{"compound": "Al1 Co1 N1 O1", "space_group": "Pmc2₁", "method": "LDA+U+SOC", "remark": "not the ground state", "maximum local spin moment [μB]": 2.595, "max. abs. orbital moment on a single atom [μB]": 0.351}
{"compound": "Cd1 O4 U1", "space_group": "Cmmm", "system": "+0.8% uniaxial strain along [001]", "method": "PBEsol", "strain energy Es [meV atom⁻¹]": 0.699, "uniaxial stress (tension positive) [GPa]": 2.049}